DFT results

Formula  Space group  System  Method  Remark  Result
clean molybdenum (110) surface  -  inhibitor layer of benzenethiol (bound by PhSH → C6H5* + S* + ½ H2), 1.54 nm² supercell  RPBE//r²SCAN+rVV10  r2SCAN+rVV10 missed its lab check on layers' densities and losses; the first product reacted further; this form may be reached only by further steps  reaction energy per added molecule (from 0 to 0.7 per nm²) -3.48 eV; reaction energy per added molecule (from 0.7 to 1.3 per nm²) -3.37 eV; reaction energy per added molecule (from 1.3 to 2 per nm²) -2.05 eV; reaction energy per added molecule (from 2 to 2.6 per nm²) -1.10 eV
the reaction cyclo[CCCHCHCH]* → CHCHCHCC* on Al-terminated RuAl(100) precovered with 5.6 Cl per nm²  -  1.07 nm² cell  harmonic transition-state theory on optB88-vdW//rev-vdW-DF2  the same calculation in rev-vdW-DF2 missed its lab check on clean surfaces' barriers; the layer rearranges into a higher form than its reference, and a lower one may exist; the search may have missed a lower arrangement of the layer  log10 of the forward rate constant in s⁻¹ (200 °C) -3.5; log10 of the forward rate constant in s⁻¹ (300 °C) -0.5; log10 of the forward rate constant in s⁻¹ (400 °C) 1.6
B20 CoSi(001) / about 10 Å of melt-quenched TaN / B20 CoSi(001) junction  -  lowest-energy of 3 small samples, layers listed bottom to top, close-packed rows parallel  DFT (PBEsol)  the same calculation in r2SCAN missed its lab check; a learned potential made the glass  rigid work of separation (at the weakest rigid cut) 4.75 J/m²; relaxed work of separation (at the weakest rigid cut) 4.11 J/m²; rigid work of separation (between the lower CoSi and the TaN) 4.57 J/m²; rigid work of separation (between the TaN and the upper CoSi) 4.85 J/m²
pentamolybdenum trisilicide  I4/mcm  antisite Mo on the Si sublattice, Si 4a site  r²SCAN + dilute-defect thermodynamics  not checked against measurements  effective formation energy at low temperature (stoichiometric crystal) 2.16 eV
the gas-phase dissociation IrI2 → IrI + I  -  -  B2GP-PLYP-D3(BJ)//ωB97X-D3(BJ)  not checked against measurements; includes a large, rough spin-orbit shift  bond dissociation energy at 0 K 2.80 eV
gaseous ReBr4  -  name: rhenium tetrabromide  binary-encounter-Bethe (BEB) theory on Hartree-Fock orbitals with an ωB97M-V threshold  not checked against measurements; Hartree-Fock's electronic state may differ from DFT's  total electron-impact ionization cross section at 70 eV 19.1 Å²; total electron-impact ionization cross section at 100 eV 18.1 Å²; total electron-impact ionization cross section at 200 eV 13.8 Å²; total electron-impact ionization cross section at 500 eV 7.89 Å²; total electron-impact ionization cross section at 1000 eV 4.73 Å²
an extra Cu atom in amorphous LaAlO3  -  charge -1, mean over cells' lowest sites  DFT (r2SCAN)  a learned potential made the glass  Bader charge of Cu -0.59 e; net spin moment 0 μB
non-crystalline SiO₂ bearing 4.1 fluorine atoms per nm²  -  etch step (*O)2SiF2 + HF(g) + H2O(g) → (*O)SiF3 + *OH + H2O(g) (HF breaking the Si-O back bond, with H2O as the proton's relay), cleavage of the 1.61 Å bond of the Si initially coordinated by F at 1.56 and 1.58 Å and O at 1.60 and 1.61 Å, cell area 1.45 nm²  transition-state theory on rev-vdW-DF2//r²SCAN+rVV10  r2SCAN+rVV10 missed its lab check on barriers; one patch of a glass that a learned potential made; one site of one small amorphous model; the products lie above the transition state; the surface is metastable, as it has a lower form  log10 of the rate constant of crossing the barrier in s⁻¹ (from the adsorbed state, 25 °C) 4.7; log10 of the rate constant of crossing the barrier in s⁻¹ (from the adsorbed state, 250 °C) 7.2; log10 of the rate constant of crossing the barrier in s⁻¹ (from the adsorbed state, 600 °C) 8.5
HF adsorbate on the aluminum-terminated (001) face of θ-CuAl₂  -  -  r²SCAN+rVV10//rev-vdW-DF2  the same calculation in rev-vdW-DF2 missed its lab check on binding energies; some starts fell apart, so it may be short-lived  harmonic free energy of adsorption at 10 Pa (200 °C) 0.69 eV; harmonic free energy of adsorption at 10 Pa (300 °C) 0.89 eV; harmonic free energy of adsorption at 10 Pa (400 °C) 1.09 eV
β-silicon nitride  -  C atom occupying a Si lattice site neighboring an O interstitial defect, charge -1, spin 1/2, about C1 symmetry, nucleus: Si with 4 N at 1.71 to 1.74 Å, 1.71 Å from the atom with the most spin  DD-PBE0 on HSE06 geometries  this charge is never the stable one  net spin on the atom (in its Voronoi cell) 0.014 electrons
silver adatom on graphene  -  -  DFT (PBEsol)  the same calculation in r2SCAN+rVV10 missed its lab check on barriers  hopping diffusion barrier in the easiest direction 0.002 eV
gas-phase reaction GeMe4 + HF → GeMe3F + CH4  -  -  transition-state theory on CCSD(T)//PBE0-D3(BJ)  not checked against measurements; the barrier from the reactants' complex may be much higher  log10 of the rate per molecule in s⁻¹ under 100 Pa of the co-reactant (200 °C) -14.3; log10 of the rate per molecule in s⁻¹ under 100 Pa of the co-reactant (300 °C) -11.3; log10 of the rate per molecule in s⁻¹ under 100 Pa of the co-reactant (400 °C) -9.1
Cu on In's site with added H near the interface of amorphous Al2O3 on bixbyite In2O3(001)  -  3.7 Å into the bixbyite In2O3 from interface 1  hybrid DFT (HSE06)  one site in one model  net spin moment (charge state 0) 1 μB; largest Hirshfeld spin of one atom, on Cu (charge state 0) 0.72 μB
gas-phase dissociation dioxane → C4H7O2 (SMILES [CH]1COCCO1) + H  -  parent molecule: 1,4-dioxane  r²SCAN-D4//ωB97X-D3(BJ)  not checked against measurements  bond dissociation energy at 0 K 3.87 eV
tantalum nitride  P6̄m2  WC-type phase, hydrostatically compressed to 8 GPa, then stretched along [0001], other stresses kept at their preload values, stress and strain measured from the preloaded state  DFT (r2SCAN)  -  transverse strain (along [2-1-10], at 1% tensile strain) -0.2 %; transverse strain (along [2-1-10], at 2.5% tensile strain) -0.4 %; transverse strain (along [2-1-10], at 5% tensile strain) -0.8 %; transverse strain (along [2-1-10], at 7.5% tensile strain) -1.1 %; transverse strain (along [2-1-10], at 10% tensile strain) -1.4 %; transverse strain (along [2-1-10], at 12.5% tensile strain) -1.6 %
antipolar orthorhombic HfO₂ (Pbca) with 12.5 cat.% Y, 6.25 cat.% Ge and charge-compensating oxygen vacancies (3.12% of O sites)  -  relaxed lattice parameters and positions (zero stress), one Hf₂₆Y₄Ge₂O₆₂ SQS, no configurational averaging  DFT-LDA  not checked against measurements  shortest edge of the pseudocubic cell 5.007 Å; middle edge of the pseudocubic cell 5.038 Å; longest edge of the pseudocubic cell 5.170 Å
Ge_In in free-standing monolayer InSe  -  -  dielectric-dependent range-separated hybrid r²SCAN  -  most stable charge with Fermi level in mid gap 1 e; highest stable charge 1 e; lowest stable charge -1 e
2H-tungsten disulfide  -  Ru interstitial defect  hybrid DFT (HSE06)  a lower state may be missing; less sure for a partly filled d or f shell; a charge may not be stable; this method missed its lab check  transition level above valence band (+2/+1) 0.29 eV; transition level below conduction band (+2/+1) 1.30 eV; transition level above valence band (+1/0) 0.49 eV; transition level below conduction band (+1/0) 1.10 eV; transition level above valence band (-1/-2) 1.37 eV; transition level below conduction band (-1/-2) 0.22 eV
amorphous In-Zn-O with In:Zn = 1:5  -  In atom (neighbours O at 2.11, 2.13, 2.19 and 2.19 Å; nearest metal Zn at 3.05 Å; 1.94 Å from the defect) with the most spin in its sphere at an O vacancy (charge +1; the missing O was bonded to 3 In; nearest metals In at 1.9 Å, In at 2.2 Å, In at 2.9 Å, Zn at 3.1 Å and Zn at 3.2 Å)  DFT (r2SCAN)  not checked against measurements; a learned potential made the glass; it may ionize in a larger cell; this method's Ga and In couplings were 30 to 70% too small in two measured radicals; the isotropic part lacks core polarization; this form is never the stable one in HSE06  isotropic ¹¹⁵In hyperfine coupling 1814 MHz; principal ¹¹⁵In hyperfine value (smallest in size) 1763 MHz; principal ¹¹⁵In hyperfine value (middle in size) 1770 MHz; principal ¹¹⁵In hyperfine value (largest in size) 1910 MHz
cleavage of hydrogen from surface-bound CH₃NH₂, with CH₂NH₂ and H both staying adsorbed, on NbSi₂(101̄2) terminated by silicon  -  -  RPBE//rev-vdW-DF2  not checked against measurements; the surface itself rearranges  reaction energy (each species adsorbed separately) -0.06 eV
low-density amorphous InGaZnO₄ (4.75 g/cm³)  -  Ga atom (bonded to 4 O; 3.88 Å from the defect) at an O vacancy holding one H (charge +1; as H on metal; the missing O was bonded to 2 Ga and 1 Zn; nearest metals Zn at 2.0 Å, Ga at 2.5 Å, Ga at 3.3 Å, In at 3.6 Å and In at 3.7 Å)  LAK on r²SCAN geometries  such values missed their lab check; a learned potential made the glass; includes a lasting rearrangement of the glass; the sign means little, as η is near 1  quadrupole coupling C_Q of ⁷¹Ga 21.2 MHz
solid Rh2(C11H19N2)4 (C11H19N2 has SMILES CC(C)(C)c1cc(C(C)(C)C)[n-]n1)  -  molecular solid, C2/c, 2 f.u. per primitive cell  PBE0-D4//rev-vdW-DF2  the same calculation in rev-vdW-DF2 missed its lab check on differences between like compounds; melting and decomposition are ignored; this method overstates metal-organics' vapor pressures, on average over tenfold  log10 of the vapor pressure in Pa (25 °C) -7.7; log10 of the vapor pressure in Pa (250 °C) 3.5; log10 of the vapor pressure in Pa (300 °C) 4.7; log10 of the vapor pressure in Pa (350 °C) 5.8; sublimation temperature at a vapor pressure of 1 Torr 480 K
polar orthorhombic (Pca21) ZrO2 with Al on 3.12% of the cation sites and Ta on 3.12% of the cation sites  -  stress-free, one quasi-random Zr30AlTaO64 cell, uniform polarization reversal with the polar and spacer layers swapping roles  DFT (PBEsol)  the same calculation in r2SCAN+rVV10 missed its lab check; another path to the same state is lower; real films switch at far lower fields  intrinsic coercive field from the path's steepest slope (forward) 12.6 MV/cm; intrinsic coercive field from the path's steepest slope (backward) 12.6 MV/cm
CH₃N(ads) → CH₃(ads) + N(ads) on Si-terminated IrSi(011) (axes b < a < c)  -  -  r²SCAN+rVV10//rev-vdW-DF2  the same calculation in rev-vdW-DF2 missed its lab check  activation barrier from the adsorbed reactant 2.21 eV